Calculated properties

PdCoGe₂Si₂(112̄0) surface in R3m, 5.9 Å slab by HSE06 (remark: doubtful: it includes the strain energy of another functional's geometry) => E_surf 1.24 J m⁻²
CuPtBiS3 in P212121, (001) surface, 12.5 Å film by r2SCAN => E_surf 0.35 J m⁻²
BaSr2CrF8 in P-1, (110) surface, 10.6 Å film by HSE06 => E_surf 0.30 J m⁻²
CoRuBaO₅(1 1 0) surface in C2/c, 10.4 Å slab by PBEsol (remark: doubtful) => E_surf 0.68 J m⁻²
Rh₄WMg₃(1 0 0) surface in I4/mmm, 10.9 Å slab by WC (remark: doubtful: it includes the strain energy of another functional's geometry) => E_surf 2.06 J m⁻²
Ga₂AuPt(0 1 0) surface in Pmc2₁, 12.7 Å slab by HSE06 (remark: doubtful: it includes the strain energy of another functional's geometry) => E_surf 1.26 J m⁻²
FeNiSe4 in P21/c, (001) surface, 11.5 Å film by r2SCAN (remark: doubtful: it includes the strain energy of another functional's geometry) => E_surf 0.51 J m⁻²
Al₃Ga₂Ag(0 1 0) surface in C2/m, 13.0 Å slab by PBEsol => E_surf 0.90 J m⁻²
InScS₂(112̄0) surface in P6₃/mmc, 7.3 Å slab by PET-OMat-S (machine-learned potential) => E_surf 0.48 J m⁻²
Ni₆Ta₇(101̄1) surface in R3̄m, 4.2 Å slab by MACE-MPA-0 (machine-learned potential) => E_surf 2.72 J m⁻²
FeCuSr₂O₃S(1 0 0) surface in P4/nmm, 7.7 Å slab by SevenNet-0 (machine-learned potential) => E_surf 0.66 J m⁻²
Ti₆CSb₂(1 1 1) surface in Fm3̄m, 4.8 Å slab by r2SCAN => E_surf 1.45 J m⁻²
NiSi in Pmmn, (100) surface, 4.4 Å film by r2SCAN => E_surf 1.60 J m⁻²
CdSnO3 in Pnma, (100) surface, 11.2 Å film by r²SCAN+D3(BJ)-ATM => E_surf 1.52 J m⁻²
CaPtSiGe2 in I4mm, (100) surface, 13.1 Å film by r2SCAN => E_surf 0.81 J m⁻²
Al₃PdIr₂Zr₃(101̄0) surface in P6̄2m, 6.2 Å slab by MACE-MPA-0 (machine-learned potential) => E_surf 1.89 J m⁻²